{"formula": "cubic N1 Ti1", "sg": "Fm-3m", "case": "in shear on (111) along [11-2], other stresses relaxed", "xc": "r²SCAN", "change in volume when sheared to 1.4% strain [%]": 0.0, "change in volume when sheared to 3.5% strain [%]": 0.1, "change in volume when sheared to 7% strain [%]": 0.5, "change in volume when sheared to 10.5% strain [%]": 1.0, "change in volume when sheared to 14% strain [%]": 1.8}